{"formula": "the gas-phase reaction Ir(iPr-amd)(cod) → Ir(iPr-amd) + cod", "case": "cod: 1,5-cyclooctadiene, iPr-amd: N,N'-diisopropylacetamidinato", "xc": "PBE0-D3(BJ)", "d_min(Ir-C) to the leaving ligand in the reactant [Å]": 2.088, "longest Ir-C bond length to the leaving ligand in the reactant [Å]": 2.116, "total Wiberg-Mayer bond order to the dissociating ligand": 2.30, "QTAIM charge of the leaving ligand in the reactant [e]": -0.26, "De (frozen fragment geometries) [kJ/mol]": 654}